At the r2SCAN+rVV10 level, HgCdSeS (R3m) shows a mass per unit volume of 6.53 g/cm³, an energy relative to competing phases of 37 meV/atom and a crystal binding energy relative to isolated atoms of 2.45 eV per atom.
According to DFT-r2SCAN, Mg2NiIrO6 (R3) has a mass per unit volume of 6.50 g/cm³, an energy relative to competing phases of 64 meV/atom and a crystal binding energy relative to isolated atoms of 4.95 eV per atom.
According to DFT-PBEsol, SrAuIn (Pnma) has a mass per unit volume of 8.68 g/cm³, an energy relative to competing phases of -39 meV/atom and a DOS(EF) of 0.43 per eV per atom.
According to DFT-r2SCAN, TaCo4Ni15 (P4/mmm) has a mass per unit volume of 9.83 g/cm³, an energy relative to competing phases of 39 meV/atom, a crystal binding energy relative to isolated atoms of 4.87 eV per atom and a DOS(EF) of 1.08 per eV per atom.
When VAs (Pnma) is measured, the density is 6.28 g/cm³. According to r2SCAN+rVV10, vanadium monoarsenide (P63/mmc) has a mass per unit volume of 6.47 g/cm³, an energy relative to competing phases of -81 meV/atom, a crystal binding energy relative to isolated atoms of 4.67 eV per atom and a DOS(EF) of 0.31 per eV per atom.
Experimentally, As2Se3 (amorphous, glass) has a density of 4.64 g/cm³. Experimentally, As2Se3 (phase not stated) has a cohesive energy of 2.93 eV per atom (heats of formation). According to r2SCAN+rVV10, arsenic(III) selenide (C2/m) has a mass per unit volume of 5.31 g/cm³, an energy relative to competing phases of 14 meV/atom and a crystal binding energy relative to isolated atoms of 2.97 eV per atom.
According to vdW-DF3-opt2, NaSn2P2 (R-3m) has a mass per unit volume of 4.46 g/cm³, an energy relative to competing phases of -22 meV/atom and a DOS(EF) of 0.29 per eV per atom.
According to DFT-r2SCAN, Hf4FeBi2 (I4/mcm) has a mass per unit volume of 12.48 g/cm³, an energy relative to competing phases of -53 meV/atom, a crystal binding energy relative to isolated atoms of 5.23 eV per atom and a DOS(EF) of 0.58 per eV per atom.
When TiS (hexagonal, P63/mmc) is measured, the density is 4.46 g/cm³ (theoretical density). At the DFT-r2SCAN level, TiS (Fm-3m) shows a mass per unit volume of 4.12 g/cm³, a crystal binding energy relative to isolated atoms of 5.23 eV per atom and a DOS(EF) of 0.892 per eV per atom.
At the DFT-r2SCAN level, Hf14ZrNbO32 (P1) shows a mass per unit volume of 9.59 g/cm³, an energy relative to competing phases of 9 meV/atom and a crystal binding energy relative to isolated atoms of 7.73 eV per atom.
At the DFT-r2SCAN level, Mg2VN3 (C2/c) shows a mass per unit volume of 4.15 g/cm³, an energy relative to competing phases of 151 meV/atom and a crystal binding energy relative to isolated atoms of 4.75 eV per atom.
According to DFT-r2SCAN, Fe3CoAl (R-3m) has a mass per unit volume of 7.16 g/cm³, an energy relative to competing phases of 24 meV/atom, a crystal binding energy relative to isolated atoms of 4.68 eV per atom and a DOS(EF) of 0.64 per eV per atom.
According to DFT-r2SCAN, Zr16Ge16H (Pmm2) (no spin) has a mass per unit volume of 7.21 g/cm³, a crystal binding energy relative to isolated atoms of 5.52 eV per atom and a DOS(EF) of 0.34 per eV per atom.
At the r2SCAN+rVV10 level, Cu2ScTe3 (C2/m) shows a mass per unit volume of 6.24 g/cm³, an energy relative to competing phases of 9 meV/atom, a crystal binding energy relative to isolated atoms of 3.97 eV per atom and a DOS(EF) of 0.38 per eV per atom.
According to DFT-r2SCAN, NaTaN2 (R-3m) has a mass per unit volume of 8.10 g/cm³, an energy relative to competing phases of -166 meV/atom and a crystal binding energy relative to isolated atoms of 5.77 eV per atom.
According to DFT-r2SCAN, KGe3As3 (Pnma) has a mass per unit volume of 4.24 g/cm³, an energy relative to competing phases of 18 meV/atom and a crystal binding energy relative to isolated atoms of 3.27 eV per atom.